r2SCAN+rVV10 run on bilayer of GaSe-type Ga2SSe (Se-Ga-Ga-S from the bottom) on HfS2 with its upper layer shifted 7/12 of the cell's long diagonal from AbC CbbC stacking, sites lettered from the bottom, anions in capitals, strained to a common lattice, AbC AccA is at 1/3 (remark: not checked against measurements) finished: energy relative to AbC AccA stacking = 17.23 meV per unit cell, vertical separation between the closest atomic planes of neighboring layers = 3.289 Å, potential step (top vacuum minus bottom vacuum) = -208.1 mV
rev-vdW-DF2 run on AbC–BaaB-stacked antiparallel van der Waals heterobilayer of GaSe-type AlSe on PtSe2, sites lettered from the bottom, anions in capitals, strained to a common lattice (remark: not checked against measurements; sensitive to the choice of valence shells) finished: energy relative to AbC AccA stacking = -1.17 meV per unit cell, vertical separation between the closest atomic planes of neighboring layers = 3.115 Å